crystal & symmetry & case & method & remark & thermopower S with 1e+18 carriers/cm³ at 600 K [uV/K] & thermopower S with 1e+19 carriers/cm³ at 600 K [uV/K] & thermopower S with 1e+20 carriers/cm³ at 600 K [uV/K] & thermopower S with 1e+21 carriers/cm³ at 600 K [uV/K] \\
\hline
RbInW$_2$O$_8$ & P$\bar{3}$m1, trigonal & conduction-band electrons & r2SCAN + SOC & The electrons are so heavy that they may hop rather than move in bands, which the calculation assumes & -790 & -591 & -392 & -187 \\